When a neutral lanthanum vacancy defect (site 2 of 2) in tetragonal lanthanum aluminum selenide (La5AlSe8) (I-4, tetragonal) (28-atom supercell, referenced to the pure elements) is calculated with SOGGA11 (remark: doubtful: it includes the strain energy of another functional's geometry), the defect formation enthalpy ΔH_f is 4.08 eV.

We ran HSEsol on a (010)-oriented orthorhombic Ga3NP2 surface (Imm2, orthorhombic) (16.4 Å thin film) and found that its ionisation energy is 5.72 eV.

When a (110)-oriented cubic intermetallic Ta2WMn surface (Fm-3m, cubic) (8.8 Å thin film) is calculated with HISS, the DOS within ~0.2 eV of E_F is 0.538 states/eV per atom, the degree of spin polarisation around E_F is -25.04 % and the maximum local spin moment is 4.071 μ_B.

When a (11-20)-oriented trigonal Zr3YC2S2 surface (P3m1, trigonal) (6.9 Å thin film) is calculated with DFT (r2SCAN), the computed E_g is 0.00 eV.

When orthorhombic AgSbSe (Pnma, orthorhombic) is calculated with DFT (PBEsol), the average volume per atom is 28.5 Å^3/atom.

When trigonal intermetallic CaPtSn (P31m, trigonal) is calculated with hybrid DFT (HSE06), the DOS within ~0.4 eV of E_F is 0.360 states/eV per atom.

We ran r2SCAN+SOC on rhombohedral lanthanum niobium oxide (La6NbO12) (R-3, rhombohedral) and found that its DOS within ~0.4 eV of E_F is 0.856 states/eV per atom.

When a (10-11)-oriented rhombohedral intermetallic Sr4In2Ga surface (R-3m, rhombohedral) (9.5 Å thin film) is calculated with DFT (r2SCAN), the WF is 2.74 eV.

When an atomically thin sheet of monoclinic Bi2SbGaTe6 (Pm, monoclinic) (layer count 2) is calculated with DFT (PBEsol), the ionisation energy is 4.99 eV.

We ran DFT (PBEsol) on a neutral germanium antisite on the yttrium site in hexagonal yttrium platinum germanide (YPt2Ge) (P63/mmc, hexagonal) (32-atom supercell, referenced to the pure elements) and found that its defect formation enthalpy ΔH_f is 3.09 eV.

We ran PET-OMAD-S (machine-learned potential) on rhombohedral intermetallic TiCu2Al4 (R3m, rhombohedral) and found that its average volume per atom is 14.7 Å^3/atom.

We ran r2SCAN+rVV10 on copper replacing calcium in ilmenite-type SnCaO3 (on 1 of 8 sublattice sites) (remark: doubtful: the run may have ended in a false, metastable or unconverged electronic or spin state) and found that its substitution energy E_sub is 6.69 eV.

We ran DFT (r2SCAN) on trigonal hafnium titanium iodide (HfTiI6) (P-31m, trigonal) (remark: doubtful: the cells may differ in a second way, such as a distortion that only some of them made, so their differences needn't come from the stated change) and found that its DOS within ~0.4 eV of E_F is 0.431 states/eV per atom, its degree of spin polarisation around E_F is 63.22 % and its maximum local spin moment is 1.039 μ_B.

We ran DFT (r2SCAN) on a neutral Rh-on-Al antisite in Ca2RhAl3 (R-3m) (24-atom cell) and found that its DOS within ~0.4 eV of E_F is 0.522 states/eV per atom.

When the (100) surface of Y5SbBi4 (Immm) (6.6 Å film) is calculated with SevenNet-l3i5 (machine-learned potential), the specific surface energy is 0.92 J/m².

When a neutral yttrium antisite on the zinc site in tetragonal yttrium iron zinc carbide (Y2FeZnC) (P4/mmm, tetragonal) (30-atom supercell, referenced to the pure elements) is calculated with DFT-LDA (remark: doubtful: it includes the strain energy of another functional's geometry), the defect formation enthalpy ΔH_f is 1.58 eV.